Within RPBE//rev-vdW-DF2, the surface reaction C2H4* → CH2CH* + H* on the Si-terminated PtSi(011) surface (axes b < a < c) (remark: not checked against measurements) is found to have a reaction energy (each species adsorbed separately) of 0.38 eV. the dissociation of adsorbed SiClF into adsorbed SiF and adsorbed Cl on the Ru/Si-terminated (110) surface of CsCl-type RuSi was studied in optB88-vdW//rev-vdW-DF2 (remark: not checked against measurements), where its reaction energy (each species adsorbed separately) equals 0.56 eV. Within rev-vdW-DF2, the reaction Ir(hfac)(CO)2* + O* → Ir(CF3C(O)CC(CF3)O)(CO)2* + OH* on Ir(211) (hfac: hexafluoroacetylacetonate) (remark: this method puts whole depositions too far uphill) is found to have a reaction energy (each species adsorbed separately) of 0.16 eV. Within optB88-vdW//rev-vdW-DF2, Rh(211): cyclo[C(CHC)CCHCHCH]* → cyclo[C(CHC)CCCHCH]* + H* (remark: not checked against measurements) is found to have a reaction energy (each species adsorbed separately) of 0.16 eV. the formation of Hacac* and Ru(acac)* from Ru(acac)2* and H* on Ru(10-15) (Hacac: acetylacetone (enol), acac: acetylacetonate) was studied in RPBE//rev-vdW-DF2 (remark: this method puts whole depositions too far uphill), where its reaction energy (each species adsorbed separately) equals -0.07 eV. The reaction O-H* + TiCl4 → O-TiCl3* + HCl at a full inhibitor layer of butanethiol (bound by BuSH + OH* → C4H9S* + H2O; 2.7 per nm²) on a-TiO2 with an OH site density of 4.1 sites/nm² (1.46 nm² cell) was studied in rev-vdW-DF2//r²SCAN+rVV10 (remark: not checked against measurements; one patch of a glass that a learned potential made; the separated products may be too high), where its reaction energy (from the separated reactants to the separated products) equals -0.34 eV. Within optB88-vdW//r²SCAN+rVV10, the reaction [CH2O]* + HfCp2Me2 → Me* + [CH2O]Hf(C5H5)2Me* (HfCp2Me2 = bis(cyclopentadienyl)dimethylhafnium) at a full inhibitor layer of trimethoxy(propyl)silane (bound by Si(nPr)(OMe)3 → SiC5H13O2* + CH2O* + ½ H2; 2.0 per nm²) on bare W(110) (1.48 nm² cell) (remark: not checked against measurements) is found to have a reaction energy (from the separated reactants to the adsorbed products) of 0.41 eV. Within optB88-vdW//rev-vdW-DF2, *AlH(CH2CHCH2) → *Al(CH2CHCH2) + *H on the Al/Rh-terminated RhAl(110) facet (remark: this method puts whole depositions too far uphill) is found to have a reaction energy (each species adsorbed separately) of -0.06 eV.